## Nb2Pd (space group Fmmm), +1% (100) biaxial strain, out-of-plane dimension fixed
DFT-PBEsol results
min. optical phonon freq. at Γ (imag. as negative): 79.47 1/cm

## ZrNbGe2Sb2 (space group P4mm)
hybrid DFT (HSE06) results
min. optical phonon freq. at Γ (imag. as negative): 102.9 1/cm

## Sn5SSe2Te2 (space group R3m), using the Ge5SSe2Te2 cell parameters
DFT-PBEsol results
min. optical phonon freq. at Γ (imag. as negative): 56.41 1/cm

## Rb2OsO2F4 (space group C2/m)
r2SCAN+D3(BJ)-ATM results
min. optical phonon freq. at Γ (imag. as negative): 72.00 1/cm
mean high-frequency relative permittivity: 2.574
isotropically averaged refractive index n(λ → ∞): 1.604

## La2AuCuGe2 (space group P-6m2)
PET-OMat-S (machine-learned potential) results
min. optical phonon freq. at Γ (imag. as negative): -65.89 1/cm

## BaLa2Hg3 (space group P4/mmm), on the lattice of CaLa2Hg3
PET-OMAD-S (machine-learned potential) results
min. optical phonon freq. at Γ (imag. as negative): 45.42 1/cm

## Pb2ZnSnTe4 (space group R-3m), using the Pb2CdSnTe4 cell parameters
DFT-PBEsol results
min. optical phonon freq. at Γ (imag. as negative): -28.11 1/cm

## Mg2La2Pd (space group I4/mmm), (001)-plane biaxial strain: +1.5%
PET-MAD-S 1.6 (machine-learned potential) results
min. optical phonon freq. at Γ (imag. as negative): 35.28 1/cm

## Ta2ZrV2N5 (space group P3m1)
DFT-PBEsol results
min. optical phonon freq. at Γ (imag. as negative): 86.04 1/cm
phonon-limited basal-plane resistivity at 300 K: 20.23 μΩ cm
phonon-induced electrical resistivity in the c direction at 300 K: 179.8 μΩ cm
electron-phonon coupling constant λ: 0.244
electron mean free path at 300 K: 14.36 nm

## Ru2NiAl3 (space group P-3m1), +4.5% (0001) biaxial strain, out-of-plane dimension fixed
SevenNet-0 (machine-learned potential) results
min. optical phonon freq. at Γ (imag. as negative): 14.77 1/cm

## W2Ta (space group Cmcm)
MACE-MPA-0 (machine-learned potential) results
min. optical phonon freq. at Γ (imag. as negative): 118.7 1/cm

## Rb2BaThS4 (space group P2/m)
PET-OMat-S+D3(BJ) (machine-learned potential) results
min. optical phonon freq. at Γ (imag. as negative): 47.15 1/cm

## nickel monosilicide (space group Pmmn), [010]–[100] shear strain: +4.5%
DFT-PBEsol results
min. optical phonon freq. at Γ (imag. as negative): 170.1 1/cm

## MgAgAl4 (space group C2/m), +0.8% biaxial strain in the (001) plane
PET-OMat-S (machine-learned potential) results
min. optical phonon freq. at Γ (imag. as negative): 76.66 1/cm

## HfGe3Zr4N2 (space group Fmmm)
MACE-MPA-0 (machine-learned potential) results
remark: doubtful: it relaxed to a cell whose proportions differ from the given one's by over 8%
min. optical phonon freq. at Γ (imag. as negative): -99.57 1/cm

## ZnN2F2 (space group C2/m)
PBEsol+D3 results
remark: doubtful: the cell isn't fully relaxed
min. optical phonon freq. at Γ (imag. as negative): 70.82 1/cm

## gallium(III) antimonide, (110)-plane biaxial strain: +3%
DFT-PBEsol results
min. optical phonon freq. at Γ (imag. as negative): 201.4 1/cm
lattice thermal conductivity (κxx + κyy + κzz)/3 at 300 K: 24.34 W/(m·K)
lattice thermal conductivity (κxx + κyy + κzz)/3 at 300 K with one isotope per element: 24.84 W/(m·K)
lab value: unstrained GaSb (zincblende, F-43m): thermal conductivity 0.32 W/(cm K) (single crystal, 300 K)

## Sn3S2Se4 (space group Cm)
rVV10 results
min. optical phonon freq. at Γ (imag. as negative): 47.74 1/cm

## In4P3N (space group Cm)
DFT (r2SCAN) results
min. optical phonon freq. at Γ (imag. as negative): 50.74 1/cm

## dicalcium pyrophosphate (space group C2/m)
DFT-PBEsol results
min. optical phonon freq. at Γ (imag. as negative): 88.06 1/cm
mean high-frequency relative permittivity: 2.813
isotropically averaged refractive index n(λ → ∞): 1.677
lab value: Ca2P2O7 (phase not stated): refractive index 1.6 (anisotropic crystal)

## GaSnSe3 (space group P-31m)
DFT (LDA) results
min. optical phonon freq. at Γ (imag. as negative): 35.72 1/cm

## Pd2PtAu (space group P4/mmm)
DFT-PBEsol results
min. optical phonon freq. at Γ (imag. as negative): 76.12 1/cm

## Rb3TaSeTe3 (space group R3m)
DFT-PBEsol results
min. optical phonon freq. at Γ (imag. as negative): 36.01 1/cm
mean high-frequency relative permittivity: 4.862
isotropically averaged refractive index n(λ → ∞): 2.205

## CsCdZn3As3 (space group Pmm2)
DFT-PBEsol results
min. optical phonon freq. at Γ (imag. as negative): -48.83 1/cm